Calculated properties

- W at the coincidence boundary between Ir (111) and TiN (001), area per solute 1.02 nm², supercell with 16:11 surface cells, rotation angle 4.3°, in-plane strains in TiN of 3.6% and 0.3%: r2SCAN meta-GGA (remark: this method missed its lab check; an idealized interface, with no sites tried inside the TiN) Rice-Wang strengthening energy per solute atom (positive = strengthening, negative = embrittling), solute remaining on the TiN surface 6.48 eV, segregation-induced change in W_sep per unit area (solute staying on the TiN fracture surface) 1.01 J/m2
- Au(H) Σ11 (113)/[1-10] symmetric tilt grain boundary, fcc Au host with H at the boundary, one solute per 0.71 nm² of boundary area: DFT (PBEsol) (remark: only its sign in r2SCAN was checked against measurements) Δ(2γ_int) per solute atom in the Rice-Wang model, solute in the as-cleaved position (negative = embrittling) -0.46 eV
- Ta substituting for Si at the Σ11 (113)[1-10] symmetric tilt grain boundary in fluorite NiSi2, one solute atom per 0.72 nm²: RPBE (remark: not checked against measurements; the cut leaves faces that lie above the crystal's plain ones) Δ(2γ_int) per solute atom in the Rice-Wang model, solute in the as-cleaved position (negative = embrittling) 2.09 eV
- Zn at the coincidence interface of Rh(111) with cubic (3C) SiC(111) terminated by Si, area per solute 0.75 nm², supercell with 4:3 surface cells, rotation angle 30°, in-plane strains in SiC of 0.7% and 0.7%: DFT (PBEsol) (remark: the same calculation in r2SCAN missed its lab check; an idealized interface, with no sites tried inside the SiC; the conductor would break within itself first) solute-induced change in the work of separation per solute atom in the Rice-Wang model, solute on the Rh side after fracture (negative = embrittling) -0.50 eV
- RuAl (CsCl prototype), Σ5 (210)[001] symmetric tilt GB, Co on Ru site, one solute per 1.19 nm² of boundary area: DFT (PBEsol) (remark: not checked against measurements) Rice-Wang change in cleavage work per impurity atom (negative when embrittling), impurity at its minimum-energy site on either cleaved surface -0.15 eV
- Mo(110)/double-layer graphene coincidence interface containing H, 1 solute atom/1.12 nm², supercell matching 16:22 surface cells, rotation θ = 6.2°, ε(graphene) = -0.1%, -2.6%: rev-vdW-DF2 (remark: the same calculation in r2SCAN missed its lab check; an idealized interface, with no sites tried inside the graphene) solute-induced change in the work of separation per solute atom in the Rice-Wang model, solute on the Mo side after fracture (negative = embrittling) -0.34 eV
- interstitial B at the coincidence interface of Si-terminated CoSi2(111) with bcc Ta(110), area per solute 1.22 nm², surface cell ratio 5:8, relative rotation 24.7°, residual Ta strain 0.5% / -1.5%: RPBE (remark: the same calculation in r2SCAN missed its lab check; an idealized interface, with no sites tried inside the Ta; it's nearly two separate defects in one place; on the faces it's nearly two separate defects; the conductor would break within itself first) Rice-Wang strengthening energy per solute atom (positive = strengthening, negative = embrittling), solute remaining on the CoSi2 surface 0.10 eV
- Co substituting for Ni at the coincidence interface of NiAl(110) with Ta-terminated WC-type TaN(0001), area per solute 1.51 nm², supercell with 13:20 surface cells, rotation angle 16.1°, in-plane strains in TaN of 1.5% and -0.6%: DFT (PBEsol) (remark: the same calculation in r2SCAN missed its lab check; an idealized interface, with no sites tried inside the TaN; the conductor would break within itself first) Rice-Wang strengthening energy per solute atom (positive = strengthening, negative = embrittling), solute remaining on the NiAl surface 0.02 eV
- Sb on the Si site at the tetragonal MoSi2(110)/TiN(001) coincidence interface, area per solute 1.06 nm², supercell with 6:12 surface cells, rotation angle 1.7°, in-plane strains in TiN of 2.7% and -3.8%: RPBE (remark: the same calculation in r2SCAN missed its lab check; an idealized interface, with no sites tried inside the TiN) Rice-Wang strengthening energy per solute atom (positive = strengthening, negative = embrittling), solute remaining on the TiN surface 0.26 eV
- Pnma NiSi(010) ∥ TaN(0001) (WC-type, Ta-terminated) coincidence interface with Cu on an Ni site, area per solute 1.42 nm², supercell with 5:19 surface cells, rotation angle 7.4°, in-plane strains in TaN of 3.5% and -3%: RPBE (remark: the same calculation in r2SCAN missed its lab check; an idealized interface, with no sites tried inside the TaN; the conductor would break within itself first) Rice-Wang strengthening energy per solute atom (positive = strengthening, negative = embrittling), solute remaining on the NiSi surface -0.26 eV
- O at the coincidence interface of Ru(0001) with β-Si3N4(0001), one solute atom per 1.58 nm², matched at 25:3 surface cells, rotated by 30°, Si3N4 strained by 2.6% and 2.6%: DFT (PBEsol) (remark: the same calculation in r2SCAN missed its lab check; an idealized interface, with no sites tried inside the Si3N4; the fracture surfaces are metastable; includes a transfer of charge that parted faces wouldn't have) Rice-Wang strengthening energy per solute atom (positive = strengthening, negative = embrittling), solute remaining on the Si3N4 surface 0.94 eV
- Ru substituting for Si at the coincidence interface of C54 TiSi2(001) with Ru(0001), interfacial solute concentration 1 atom per 0.79 nm², surface meshes matched 1:3, azimuthal rotation 29.9°, epitaxial strains in Ru of 2% and 1.4%, Miller indices for a < b < c: RPBE (remark: the same calculation in r2SCAN missed its lab check; an idealized interface, with no sites tried inside the Ru; the conductor would break within itself first) Rice-Wang strengthening energy per solute atom (positive = strengthening, negative = embrittling), solute remaining on the TiSi2 surface -1.06 eV
- Si_Hf at the (110) twin boundary in monoclinic HfO2, q = 0, boundary area per solute 1.15 nm²: DFT (PBEsol) (remark: not checked against measurements; the cut leaves faces that lie above the crystal's plain ones) Δ(2γ_int) per solute atom in the Rice-Wang model, solute in the as-cleaved position (negative = embrittling) -0.71 eV
- Al-site Ta at the [001] symmetric tilt Σ5 (310) boundary in the L1₂ intermetallic Al3Sc, one solute per 1.06 nm² of boundary area: DFT (PBEsol) (remark: not checked against measurements) Rice-Wang change in cleavage work per impurity atom (negative when embrittling), impurity at its minimum-energy site on either cleaved surface 0.92 eV
- Rh segregated at the Σ5 (310)[001] symmetric tilt grain boundary in bcc Mo, one solute per 0.78 nm² of boundary area: r2SCAN meta-GGA (remark: only its sign was checked against measurements) Rice-Wang change in cleavage work per impurity atom (negative when embrittling), impurity at its minimum-energy site on either cleaved surface -0.66 eV, Δ(2γ_int), solute at its most stable site on either fracture surface -0.13 J/m2
- Al substituting for Si at the tetragonal WSi2(110)/N-terminated TiN(111) coincidence interface, area per solute 0.71 nm², supercell with 4:9 surface cells, rotation angle 0.2°, in-plane strains in TiN of 1.2% and 0.4%: RPBE (remark: the same calculation in r2SCAN missed its lab check; an idealized interface, with no sites tried inside the TiN; the fracture surfaces are metastable) Rice-Wang strengthening energy per solute atom (positive = strengthening, negative = embrittling), solute remaining on the TiN surface 0.20 eV